First-principles data

compound  space group  theory  E_form [eV atom⁻¹]
Ba2GeAs2  P21/c, monoclinic  r²SCAN  -0.95
Ba2Ge3  Cmcm, orthorhombic  r²SCAN  -0.61